Calculated properties

r2SCAN+rVV10 run on Na(HF)2F·H2O (space group C2221), orbitals: F H Na O finished: relative O-p weight at the conduction band edge of the isolated layer = 1 %
r2SCAN+rVV10 run on monoclinic H₆ONa₂F₆ (space group C2/m), orbitals: F H Na O finished: relative O-p weight at the conduction band edge of the isolated layer = 0.0 %